{"formula": "YSc2InN4", "sg": "I4/mmm", "xc": "AK13", "hole conductivity effective mass (directional harmonic mean) [m_0]": 0.605}
{"formula": "Sr2ScTaO6", "sg": "P4/mmm", "xc": "LAK", "remark": "doubtful", "hole conductivity effective mass (directional harmonic mean) [m_0]": 0.821}
{"formula": "Sn6S3Te2Se", "sg": "Cm", "xc": "HSE06 hybrid DFT", "hole conductivity effective mass (directional harmonic mean) [m_0]": 0.106}
{"formula": "ScTaN2O", "sg": "Ima2", "xc": "WC", "hole conductivity effective mass (directional harmonic mean) [m_0]": 0.379}
{"formula": "Sc2SSe2", "sg": "Immm", "xc": "r2SCAN meta-GGA", "hole conductivity effective mass (directional harmonic mean) [m_0]": 0.333}
{"formula": "K2MnCl5Br", "sg": "I4mm", "xc": "DFT (PBEsol)", "remark": "doubtful", "hole conductivity effective mass (directional harmonic mean) [m_0]": 1.112}
{"formula": "Al2SSe2", "sg": "Imm2", "xc": "r2SCAN meta-GGA", "hole conductivity effective mass (directional harmonic mean) [m_0]": 1.258, "Hill shear modulus [GPa]": 22.19, "E_VRH [GPa]": 54.28, "Poisson's ratio (Hill)": 0.223, "polycrystalline longitudinal elastic wave velocity vl [km s⁻¹]": 4.324}
{"formula": "Li2RaSnSe4", "sg": "I-42m", "xc": "mBEEF", "hole conductivity effective mass (directional harmonic mean) [m_0]": 1.030}